Calculated properties

rev-vdW-DF2 gives Ni<sub>3</sub>Cl<sub>5</sub>Br (Cm) an average interlayer distance d of 5.755 Å.

PBE+D3(BJ) predicts that ZrSnS2Se2 (P2/m) has an average interlayer distance d of 5.893 Å.